We ran transition-state theory with Eckart tunneling on PBE0-D3(BJ)//ωB97X-D3(BJ) on Rh(C2H4)2(acac) + HBr → RhH(C2H4)2(acac)Br (gas phase, oxidative addition) (acac: acetylacetonate) (remark: the same calculation in ωB97M-V missed its lab check on rates; part of the path wasn't followed, so the barrier may be higher; may be far slower at low pressure) and found that its base-10 logarithm of the limiting high-pressure rate constant k∞ in cm³ molecule⁻¹ s⁻¹ at 100 °C is -17.3, its base-10 logarithm of the limiting high-pressure rate constant k∞ in cm³ molecule⁻¹ s⁻¹ at 200 °C is -16.4, its base-10 logarithm of the limiting high-pressure rate constant k∞ in cm³ molecule⁻¹ s⁻¹ at 300 °C is -15.9 and its base-10 logarithm of the limiting high-pressure rate constant k∞ in cm³ molecule⁻¹ s⁻¹ at 400 °C is -15.4.

We ran ωB97M-V//ωB97X-D3(BJ) on the gas-phase dissociative electron attachment e⁻ + Hf(NHtBu)(OMe)3 → Hf(NHtBu)(OMe)2 + OCH3⁻ (remark: not checked against measurements) and found that its 0 K thermochemical limit for the reaction is 3.67 eV.

When an O atom (bonded to 1 In and 3 Zn; to 1 In and 2 Zn without the defect; 3.84 Å from the defect) at interstitial H (charge +1; as a hydroxyl; nearest metals Zn at 2.4 Å, Zn at 2.4 Å, In at 2.6 Å, Ga at 2.7 Å and In at 2.9 Å) in amorphous 5:1:6 indium-gallium-zinc oxide is calculated with r2SCAN meta-GGA (remark: such values missed their lab check; a learned potential made the glass), the C_Q(¹⁷O) is 1.76 MHz and the electric-field-gradient (EFG) asymmetry η is 0.68.

When a Ga atom (bonded to 4 O and 1 H; to 4 O without the defect; 1.69 Å from the defect) at interstitial H (charge -1; as H on metal; nearest metals Zn at 1.7 Å, Ga at 1.7 Å, Ga at 2.8 Å, Ga at 3.0 Å and Ga at 3.4 Å) in amorphous Ga-Zn oxide (Ga:Zn = 2:1) is calculated with r2SCAN meta-GGA (remark: not checked against measurements; a learned potential made the glass; usually not the lowest form at this charge; without the cell's charged background, about 0.2 eV higher per unit of positive charge; with the core hole its sign may differ), the Ga 1s BE shift (initial state only) vs. mean Ga BE of the defect-free film is 0.38 eV and the defect-induced initial-state shift in the Ga 1s binding energy of the same atom is 0.23 eV.

We ran r²SCAN ΔSCF on r²SCAN+rVV10 geometries on an O atom (in CHO; bonded to C, and to Ge of the surface) of reacted CO (turned into CHO2 (with OH from the slab, on Ge)) on OH/H-terminated Ge(100)-(2×1) (one of each per dimer, all OH on the same side of the dimer row) (surface coverage 0.78 nm⁻²) (remark: other products may be lower) and found that its EB(O 1s) (adsorbate-free surface E_vac = 0, calibrated to one experimental line) is 537.12 eV.

When Si2H6* → 2 SiH3* on Si-precovered Mo(321) (5.4 Si/nm²) (periodic surface cell of 1.11 square nanometres) is calculated with RPBE//rev-vdW-DF2 (remark: the barrier may be far too high, as the top wasn't joined to the reactant; no saddle, as the path falls straight to the products; further bonds break past the saddle), the apparent barrier along the proposed path, referenced to the gas-phase reactant is -1.02 eV.

When planar-constrained hexagonal h-AlN with 12.5% of the cations replaced by Zn and 4.17% by W (no applied stress, one SQS realization with cell contents Al40Zn6W2N48) is calculated with DFT-LDA (remark: not checked against measurements), the a is 3.296 Å and the c-axis length is 4.206 Å.

When the transition state for diffusion of F into the Mo/Si-terminated tetragonal MoSi2(110) surface (fluorine at 1.9 atoms/nm², between the lowest-energy surface site and the lowest-energy site 2.15–4.3 Å deep) is calculated with rev-vdW-DF2 (remark: rough, as the saddle is mainly a motion of other atoms; the saddle leads to a state with a displaced host atom), the F vibrational frequency (lower of two transverse modes, frozen lattice) is 304 cm⁻¹ and the ν⊥(F) (higher of two modes perpendicular to the path, fixed host) is 374 cm⁻¹.

We ran r²SCAN on r²SCAN+rVV10 geometries on an O atom (bonded to C; O-C 1.14 Å) of intact adsorbed Ni(CO)4 on clean Cu(111) (surface coverage 1.14 nm⁻²) (remark: a charge-transfer final state, so the main line may lie higher) and found that its net Bader charge of the core-ionized oxygen atom, core-hole charge included is -0.71 e and its Bader electron gain ΔN of the adsorbate in response to core ionization (overestimates the transferred charge) is 0.96.

When the band of the antisymmetric Ge-H stretch of GeH3 bonded to Ge (2 modes per cell) at the reacting site after the step Ge2H6(g) → Ge2H5* + H* (at the two atoms of one dimer (bare Si and bare Si)) on otherwise H-covered Si(001)-2×1 (2.4 nm² cell) is calculated with r²SCAN+rVV10 (remark: not checked against measurements; the product may have lower forms), the IIR per cell (E ⊥ surface) is 72 km/mol.

When an O atom (bonded to 1 In and 3 Ga; to 1 In and 2 Ga without the defect; 2.34 Å from the defect) at an O vacancy (charge +2; the missing O was bonded to 3 Ga; nearest metals Ga at 2.0 Å, Ga at 2.1 Å, Ga at 2.2 Å, In at 3.2 Å and Ga at 3.7 Å) in In-Ga-O in the amorphous phase (In:Ga at. ratio 1:2) is calculated with HSE06 on r²SCAN geometries (remark: such values missed their lab check; a learned potential made the glass; includes a lasting rearrangement of the glass), the C_Q(¹⁷O) is 4.21 MHz.

We ran LAK on r²SCAN+rVV10 geometries on Br-doped HfS2 (P3̅m1), 5.56% Br_S, 1.7×10²¹ cm⁻³ (bulk layered material, ordered neutral dopants, lattice constants fixed at pristine r2SCAN+rVV10 values, SOC neglected) (remark: not checked against measurements) and found that its number of delocalised electrons contributed per dopant is 1.

When a Zn atom (bonded to 4 O; 2.97 Å from the defect) at interstitial H (charge +1; as a hydroxyl; nearest metals Zn at 2.4 Å, Zn at 2.5 Å, Zn at 2.5 Å, Zn at 2.6 Å and Zn at 2.6 Å) in In-Zn-O in the amorphous phase (In:Zn at. ratio 1:5) is calculated with HSE06 on r²SCAN geometries (remark: such values missed their lab check; a learned potential made the glass; includes a lasting rearrangement of the glass), the ⁶⁷Zn C_Q is -13.9 MHz.

We ran HSE06 ΔSCF on r²SCAN geometries on a Ga atom (neighbours O at 1.83, 1.85 and 1.90 Å; H at 1.56 Å; nearest metal Ga at 2.94 Å; 1.56 Å from the defect) at an O vacancy holding one H (charge +1; as H on metal; the missing O was bonded to 2 Ga and 1 Zn; nearest metals Ga at 1.7 Å, Zn at 2.0 Å, Ga at 2.5 Å, Ga at 2.8 Å and Ga at 3.2 Å) in Ga-Zn-O in the amorphous phase (Ga:Zn at. ratio 5:1) (remark: not checked against measurements; a learned potential made the glass; without the cell's charged background, about 0.2 eV higher per unit of positive charge) and found that its Ga 2p core-level shift (CLS) from the mean Ga binding energy in the pristine film is 0.02 eV.

When the etch step (*O)3SiF + HF(g) + NH3(g) → (*O)2SiF2 + *OH + NH3(g) (HF breaking the Si-O back bond, with NH3 as the proton's relay) on α-cristobalite SiO2(101) with 4.9 NH2 per nm² (1.63 nm² cell) is calculated with r²SCAN+rVV10 (remark: not checked against measurements; a better way to the gas may need less; the surface is metastable, as it has a lower form), the E_des of the gaseous product is 0.45 eV.

When the reaction Ga-O + NH3 → Ga-NH2 + H-O of one molecule with one Ga-O bond in a-Ga2O3 (at one 1.79 Å bond selected for low transition-state and product energies, attacked Ga coordinated by 4 O, leaving O by 2 Ga, Ga–O–Ga angle 103°) is calculated with PBE0-D3(BJ) on r²SCAN+rVV10 geometries (remark: barely checked against measurements; a learned potential made the glass; other bonds change too; probably about 0.2 eV too low, to judge by coupled cluster on molecules; the search is unsure in glasses with a metal; the attacked bond doesn't fully break), the activation barrier ΔE‡ referenced to the molecule's most stable precursor state at the bond is 0.89 eV.

When a recoiling Al atom in AlSb (F-43m) (bonded to 4 Sb, 144-atom cell at 0 K, kicked along [-1 -0.72 0.65], 11° from pointing at a bonded neighbour, on a line that passes 0.5 Å from the Sb atom 2.6 Å ahead, one trajectory after a recoil of 18.8 eV) is calculated with r2SCAN meta-GGA (remark: not checked against measurements; run without spin, though a magnetic state lies lower), the E_stored (relaxed defect configuration) is 4.35 eV.

We ran harmonic transition-state theory on r²SCAN+rVV10//rev-vdW-DF2 on the reaction CH3C(CH)OH* → CH3C(CH)O* + H* on Ir(100) (remark: the same calculation in rev-vdW-DF2 missed its lab check on barriers) and found that its log10(k1/s⁻¹), forward step, T = 200 °C is 10.0, its log10(k1/s⁻¹), forward step, T = 300 °C is 10.6, its log10(k1/s⁻¹), forward step, T = 400 °C is 11.0 and its 300 °C reverse rate constant per site at unit coverages, log10(k/s⁻¹) is 1.7.

When the reaction In(CF3COO)3* → In vacancy + In(CF3COO)3(g) at a top In atom (originally bonded to 6 F) on InF3(01-12) slab (in-plane supercell area: 1.17 nm2) is calculated with rev-vdW-DF2//r²SCAN+rVV10 (remark: not checked against measurements; a state may be metastable), the E_des of the etch product is 3.24 eV.

When PtSi (Pnma) (MnP-type structure, axes b < a < c, in tension along [001], other stresses relaxed) is calculated with RPBE (remark: in r2SCAN the structure is unstable, or nearly so, even before it's strained), the true tensile stress at 1% strain is 1.74 GPa, the true tensile stress at 2.5% strain is 4.26 GPa, the true tensile stress at 5% strain is 7.98 GPa, the true tensile stress at 7.5% strain is 11.0 GPa, the true tensile stress at 10% strain is 13.0 GPa and the true tensile stress at 12.5% strain is 14.2 GPa.

We ran PBE0-D3(BJ)/SMD//B3LYP-D4 on the aqueous cleavage of the Si-O bond of Si-OH at a corner of the cube Si8O12, whose other corners bear H (a cluster model of SiO2) by water (associative reaction in pure water with 3 more waters included explicitly) (remark: this method missed its lab check) and found that its relative free energy of the product complex (PC) at 25 °C, with the sum of the isolated reactants set to zero is 13.4 kJ mol⁻¹.

When interstitial O near the a-HfO2/a-SiO2 interface (z = 6.0 Å into a-HfO2 (z = 0 at interface 1), nearest bonded atoms 2 O at q = +2 and 3 Hf at q = -2) is calculated with r2SCAN meta-GGA (remark: one site in one model; the same calculation in HSE06 missed its lab check), the U_eff = E(q+1) + E(q−1) − 2E(q) at q = +1 is 0.20 eV.

We ran rev-vdW-DF2 on an ordered monolayer of the thiol C6H5F9S (R-SH → RS* + H*, R = 1H,1H,2H,2H-perfluorohexyl, H* on a surface anion) on adsorbate-free wurtzite-structure ZnO(10-10) (areal density 1.99 nm⁻², 1-molecule supercell) (remark: this kind of calculation missed its lab check; such changes were mostly too negative) and found that its surface-dipole contribution to the work function change on coating (vacuum-level step, no band bending) is -0.12 eV.

When an O atom (bonded to 4 In; 2.65 Å from the defect) at an O vacancy holding one H (charge -1; as H on metal; the missing O was bonded to 2 In and 2 Zn; nearest metals Zn at 1.7 Å, In at 1.9 Å, Zn at 2.2 Å, In at 2.4 Å and Zn at 3.3 Å) in amorphous 3:1:1 indium-gallium-zinc oxide is calculated with LAK on r²SCAN geometries (remark: such values missed their lab check; a learned potential made the glass; it may ionize in a larger cell; metals trap two of the electrons, and in HSE06 such forms are almost never as stable as charge +1), the C_Q(¹⁷O) is 3.36 MHz.